Simulation summary

amorphous SiO2 surface bearing 4.1 OH groups per nm², reaction O-H* + MoF6 → O-MoF5* + HF at a full inhibitor layer of acetic acid (bound by AcOH + OH* → C2H3O2* + H2O; 3.4 per nm²), less one molecule per cell,, 1.45 nm² cell, gas at 10 Pa by transition-state theory on r2SCAN+rVV10 (remark: not checked against measurements; one patch of a glass that a learned potential made; the slab has a lower form; with estimated vibrations) => log10 of the pre-exponential factor for the reaction from the adsorbed state in s⁻¹ at 400 °C 13.2, base-10 logarithm of the unimolecular rate constant from the adsorbed state in s⁻¹ at 400 °C 7.3